Simulation summary

We ran vdW-DF3-opt1 on LaCu3Ge2(10-10) surface in P63/mmc (10.6 Å slab) (remark: doubtful: it includes the strain energy of another functional's geometry) and found that its surface energy per unit area is 1.54 J/m². We ran HSE06 hybrid DFT on Fe5Si(11-20) surface in P-3m1 (3.9 Å slab) (remark: doubtful: it includes the strain energy of another functional's geometry) and found that its surface energy per unit area is 1.93 J/m².